compound & symmetry & case & functional & remark & Fermi-contact hyperfine coupling a for silicon-29 [MHz] & ²⁹Si anisotropic hyperfine parameter b (with A∥ = a + 2b) [MHz] \\
\hline
Si & - & Cu interstitial defect ($\mathrm{Cu_{i}}$), charge 0, spin 1/2, about Td symmetry, nucleus: Si with 4 Si at 2.36 to 2.39 Å and 1 Cu at 2.71 Å, 2.71 Å from the atom with the most spin, mean of 6 alike & PBEsol on HSE06 geometries & probably depends on the cell's size; the isotropic part lacks core polarization & -21.0 & -0.07 \\
4H-SiC & #186 & S-on-C substitution neighboring a vanadium-on-Si substitution, 4H polytype, charge +2, spin 1/2, on the quasi-cubic site of C and the quasi-cubic site of Si, about Cs symmetry, nucleus: Si with 4 C at 1.87 to 1.90 Å, 3.19 Å from the atom with the most spin, mean of 2 alike & r2SCAN on HSE06 geometries & the isotropic part lacks core polarization & -7.96 & -0.55 \\